Calculated properties

Silver substituting for hafnium in m-HfO2 (minimum-energy configuration at every charge state) was studied in HSE06 hybrid DFT (remark: the supercell may bias an open shell's anisotropy; not checked against measurements), where its (-1/-2) charge transition level above the VBM at -1.5% hydrostatic volume change equals 2.174 eV, its (-1/-2) charge transition level above the VBM at +1.5% hydrostatic volume change equals 2.032 eV, its thermodynamic transition level ε(-1/-2) relative to the valence band maximum under -2% biaxial strain in the (001) plane equals 2.283 eV, its thermodynamic transition level ε(-1/-2) relative to the valence band maximum under +2% biaxial strain in the (001) plane equals 1.918 eV, its thermodynamic transition level ε(-1/-2) relative to the valence band maximum, uniaxial stress along [100] giving -1% strain equals 2.163 eV and its thermodynamic transition level ε(-1/-2) relative to the valence band maximum, uniaxial stress along [100] giving +1% strain equals 2.024 eV. Within HSE06 hybrid DFT, B on Al's site next to Si on Al's site in wurtzite AlN (space group P63mc) (in its lowest form at each charge) (remark: not checked against measurements) is found to have a (+1/0) charge transition level above the VBM at -1.5% hydrostatic volume change of 5.031 eV, a (+1/0) charge transition level above the VBM at +1.5% hydrostatic volume change of 4.914 eV, a thermodynamic transition level ε(+1/0) relative to the valence band maximum under +2% biaxial strain in the (001) plane of 4.712 eV, a (+1/0) charge transition level above the VBM at -1% strain under uniaxial stress along [100], most favorable defect orientation of 4.997 eV and a (+1/0) charge transition level above the VBM at +1% strain under uniaxial stress along [100], most favorable defect orientation of 4.901 eV. Within HSE06 hybrid DFT, sulfur substituting for oxygen in monoclinic O2Zr (space group P2_1/c, monoclinic) (minimum-energy configuration at every charge state) (remark: the supercell may bias an open shell's anisotropy; not checked against measurements) is found to have a (0/-1) charge transition level above the VBM at -1.5% hydrostatic volume change of 5.157 eV, a (0/-1) charge transition level above the VBM at +1.5% hydrostatic volume change of 5.070 eV, a thermodynamic transition level ε(0/-1) relative to the valence band maximum under -2% biaxial strain in the (001) plane of 5.215 eV, a thermodynamic transition level ε(0/-1) relative to the valence band maximum under +2% biaxial strain in the (001) plane of 5.039 eV, a thermodynamic transition level ε(0/-1) relative to the valence band maximum, uniaxial stress along [100] giving -1% strain of 5.157 eV and a thermodynamic transition level ε(0/-1) relative to the valence band maximum, uniaxial stress along [100] giving +1% strain of 5.055 eV. Cadmium on a lattice site in c-Si (minimum-energy configuration at every charge state) was studied in HSE06 hybrid DFT, where its (-1/-2) charge transition level above the VBM at -1.5% hydrostatic volume change equals 0.814 eV, its (-1/-2) charge transition level above the VBM at +1.5% hydrostatic volume change equals 0.819 eV, its charge transition level ε(-1/-2) relative to the VBM at -2% biaxial strain in the (001) plane, most favorable defect orientation equals 0.789 eV, its charge transition level ε(-1/-2) relative to the VBM at +2% biaxial strain in the (001) plane, most favorable defect orientation equals 0.728 eV, its (-1/-2) charge transition level above the VBM at -1% strain under uniaxial stress along [110], most favorable defect orientation equals 0.791 eV and its (-1/-2) charge transition level above the VBM at +1% strain under uniaxial stress along [110], most favorable defect orientation equals 0.804 eV. An iridium interstitial in wurtzite GaN (space group P6_3mc, hexagonal) (minimum-energy configuration at every charge state) was studied in HSE06 hybrid DFT (remark: not checked against measurements), where its (+3/+1) charge transition level above the VBM at -1.5% hydrostatic volume change equals 1.235 eV, its (+3/+1) charge transition level above the VBM at +1.5% hydrostatic volume change equals 1.123 eV, its thermodynamic transition level ε(+3/+1) relative to the valence band maximum under -2% biaxial strain in the (001) plane equals 1.069 eV, its thermodynamic transition level ε(+3/+1) relative to the valence band maximum under +2% biaxial strain in the (001) plane equals 1.140 eV, its (+3/+1) charge transition level above the VBM at -1% strain under uniaxial stress along [100], most favorable defect orientation equals 1.122 eV and its (+3/+1) charge transition level above the VBM at +1% strain under uniaxial stress along [100], most favorable defect orientation equals 1.158 eV. Within HSE06 hybrid DFT, a defect pair of tin substituting for indium and lithium substituting for zinc in monoclinic GaInO4Zn (space group P2/m, monoclinic) (ordered cation distribution, stable (not metastable) configuration for each charge state) (remark: the pair may not be bound; the supercell may bias an open shell's anisotropy; not checked against measurements) is found to have a (+1/0) charge transition level above the VBM at -1.5% hydrostatic volume change of 0.182 eV, a (+1/0) charge transition level above the VBM at +1.5% hydrostatic volume change of 0.292 eV, a thermodynamic transition level ε(+1/0) relative to the valence band maximum under +2% biaxial strain in the (001) plane of 0.190 eV, a thermodynamic transition level ε(+1/0) relative to the valence band maximum, uniaxial stress along [100] giving -1% strain of 0.242 eV and a thermodynamic transition level ε(+1/0) relative to the valence band maximum, uniaxial stress along [100] giving +1% strain of 0.234 eV. Silver substituting for silicon in alpha-quartz O2Si (minimum-energy configuration at every charge state) was studied in HSE06 hybrid DFT (remark: the supercell may bias an open shell's anisotropy; a doubtful electronic state; depends on the cell's size; not checked against measurements), where its (0/-1) charge transition level above the VBM at -1.5% hydrostatic volume change equals 2.143 eV, its (0/-1) charge transition level above the VBM at +1.5% hydrostatic volume change equals 2.055 eV, its thermodynamic transition level ε(0/-1) relative to the valence band maximum under +2% biaxial strain in the (001) plane equals 2.175 eV, its (0/-1) charge transition level above the VBM at -1% strain under uniaxial stress along [100], most favorable defect orientation equals 2.107 eV and its (0/-1) charge transition level above the VBM at +1% strain under uniaxial stress along [100], most favorable defect orientation equals 2.110 eV. A defect pair of a fluorine interstitial and nitrogen substituting for carbon in 4H-CSi (minimum-energy configuration at every charge state) was studied in HSE06 hybrid DFT (remark: the pair may not be bound; its two charges lie on unlike sites or axes; not checked against measurements), where its (+2/0) charge transition level above the VBM at -1.5% hydrostatic volume change equals 0.394 eV, its (+2/0) charge transition level above the VBM at +1.5% hydrostatic volume change equals 0.423 eV, its thermodynamic transition level ε(+2/0) relative to the valence band maximum under -2% biaxial strain in the (001) plane equals 0.470 eV, its thermodynamic transition level ε(+2/0) relative to the valence band maximum under +2% biaxial strain in the (001) plane equals 0.181 eV, its (+2/0) charge transition level above the VBM at -1% strain under uniaxial stress along [100], most favorable defect orientation equals 0.368 eV and its (+2/0) charge transition level above the VBM at +1% strain under uniaxial stress along [100], most favorable defect orientation equals 0.344 eV.